ωB97X-D3(BJ) run on the transition state of the gas-phase protolysis ReF6 + (CH3)3CNH2 → Re((CH3)3CNH)F5 + HF, doublet path finished: H-F distance (forming bond) = 1.07 Å, H–F Mayer bond order (forming bond) = 0.61